DFT results

Ru2IrO7 in Pnna by r2SCAN+rVV10 => magnetic moment per atom 0.00 μ_B/atom
SrNiC in Cm by r2SCAN meta-GGA (remark: the magnetic order is undecided) => magnetic moment per atom 0.00 μ_B/atom
La2Yb2Te5 in P21/m by r2SCAN+rVV10 (remark: the magnetic order is undecided) => magnetic moment per atom 0.03 μ_B/atom
Ti2Co2NiCuInSn in Pmm2 by GGA-PBEsol => magnetic moment per atom 0.00 μ_B/atom